Calculated properties

PBE0 predicts that zinc-blende InN has a computed widest gap in the density of states around EF of 1.119 eV and a computed energy separation between the highest filled and lowest empty states of 1.119 eV. In experiments on it, the band gap is 0.61 eV (zincblende, direct). DFT (PBEsol) predicts that Li substituting for Cu in L12 PdCu3 (Pm-3m) (8.33% Li) has a length of lattice vector a of 3.654 Å, a mean dopant-site bond length (CN = 12) of 2.593 Å and a relative variation of the volume per atom of 0.006 %.